ClF3 adsorbed on H-terminated Ge(100)-(2×1) with one H per dimer atom, coverage 0.78 per nm², reacted: split into FCl (on H) and 2 × F (on Ge), 2 Cl-F bonds opened / r2SCAN+rVV10 (remark: not checked against measurements; other products may be lower) / adsorption energy of the reacted state relative to the gas-phase molecule (negative if exothermic) -5.25 eV
AlMe2Cl adsorbed on Si0.5Ge0.5(100)-(2×1), with one Cl on each dimer atom, coverage 0.82 per nm², reacted: split into AlCH3Cl2 (with Cl from the surface, on Cl) and CH3 (on Si), 1 Al-C bond opened / ωB97M-V//r2SCAN+rVV10 (remark: not checked against measurements; one random arrangement of the alloy; counts from the monomer, though the vapour can be largely dimers; other products may be lower) / adsorption energy of the reacted state relative to the gas-phase molecule (negative if exothermic) -1.60 eV
SiH3(NEt2) adsorbed on bare Ru(0001), coverage 0.99 per nm², reacted: split into SiC4H10N (on Ru) and 3 × H (on Ru), 2 Si-H and 1 C-H bonds opened / rev-vdW-DF2 (remark: the same calculation in r2SCAN+rVV10 missed its lab check) / adsorption energy of the reacted state relative to the gas-phase molecule (negative if exothermic) -3.99 eV
AlMe2Cl adsorbed on GaN(0001), with three Cl for every four top Ga atoms, coverage 0.95 per nm², reacted: split into AlCH3Cl2 (with Cl from the surface, unbound) and CH3 (on Ga), 1 Al-C bond opened / rev-vdW-DF2//r2SCAN+rVV10 (remark: not checked against measurements; the slab has an unscreened polarization field; counts from the monomer, though the vapour can be largely dimers; other products may be lower) / adsorption energy of the reacted state relative to the gas-phase molecule (negative if exothermic) -0.82 eV